Computed values

When vanadium substituting for Mo in Mo3Al (Pm-3n) is calculated with r2SCAN meta-GGA, the Bader charge of V is 0.69 e, the magnetic moment of V is 0 μB, the relaxation volume is -2.1 Å³, the shortest V-Mo distance is 2.44 Å and the shortest V-Al distance is 2.74 Å. We ran r2SCAN meta-GGA on vanadium diffusing by the vacancy mechanism in Ru2Al3 (I4/mmm) (substitutional on the Ru site, paired with V_Ru) and found that its Bader charge of V (at the transition state) is 0.41 e, its magnetic moment of V (at the transition state) is 2.14 μB, its relaxation volume (at the transition state) is 7.4 Å³, its shortest V-Al distance (at the transition state) is 2.65 Å and its shortest V-Ru distance (at the transition state) is 2.98 Å. When cleavage along a (0001) plane doped with V at Ru sites in Ru (P6_3/mmc) (1 V per 4 primitive in-plane unit cells (planar density 3.95 × 10¹⁴ cm⁻²), electrically neutral cell, fracture plane between layers 2.13 Å apart, V inside the crystal before fracture) is calculated with r2SCAN meta-GGA (remark: r2SCAN probably overstates the clean faces' magnetism), the Bader charge of V is 1.16 e, the shortest V-Ru distance is 2.636 Å and the expansion normal to the sheet is -0.05 Å. We ran r2SCAN meta-GGA on vanadium interstitial in amorphous Ta40W35Si25 (initially placed in the largest voids and relaxed, averaged over sites) (remark: a learned potential made the glass) and found that its Bader charge of V (at rest) is 0.46 e, its Bader volume of V (at rest) is 11.0 Å³, its magnetic moment of V (at rest) is 0 μB and its distance from V to its nearest atom (at rest) is 2.35 Å.